{"compound": "alpha-Al2O3", "space_group": "R-3c", "system": "Mg_{Al}–Cu_{i}, charge +1, spin 1/2, about C1 symmetry, nucleus: Cu with 6 O at 1.94 to 2.09 Å, 1 Mg at 2.20 Å and 1 Al at 2.26 Å, part of the defect and with the most spin", "method": "HSE06", "remark": "not checked against measurements", "quadrupole coupling eQVzz/h of ⁶³Cu [MHz]": 125, "field-gradient asymmetry η": 0.26}